Calculated properties

At the HSE06 level, Ti8C3N2 (C2/m) (remark: doubtful: it includes the strain energy of another functional's geometry) shows an E_form of -1.19 eV/atom.